DFT results

Crystal	Symmetry	System	Functional	Remark	Calculated band gap [eV]
Na$_4$TlI$_5$	Immm	(010) slab, 13.2 Å slab	HISS+SOC	doubtful: the step to a band edge, which was taken from another method's bands, may not hold here	3.9
Ba$_4$Zn$_2$In	R$\bar{3}$m	(11$\bar{2}$0) slab, 8.6 Å slab	HISS	-	0.0